crystal, space group, functional, result
Pd8GaGe2, C2/m, anisotropic Eliashberg theory in r²SCAN, superconducting temperature by anisotropic Eliashberg theory in r2SCAN 0.5 K
TiSn9O20, C2/m, Boltzmann equation in r²SCAN, "ratio of the best direction's lattice thermal conductivity to the worst's at 300 K by the Boltzmann equation in r2SCAN 1.40; lattice thermal conductivity in r2SCAN at 300 K in the worst direction 20.0 W/(m K); mean width of the phonons, as a share of their frequency, at 300 K by the Boltzmann equation in r2SCAN 0.97 %; mean lattice thermal conductivity at 300 K by the Boltzmann equation in r2SCAN 23.84 W/(m K)"